DFT results

GGA-PBEsol gives Ca$_4$YScS$_6$ (space group C2/m) a V/N of 20.8 A^3/atom. HSE predicts that Hf2Mn3Ga (space group R-3m) has a V/N of 14.4 A^3/atom.